DFT results

Hf2Zr3N4 (P-3m1, No. 164) was studied in r2SCAN meta-GGA, where its heat of formation equals -1.81 eV per atom.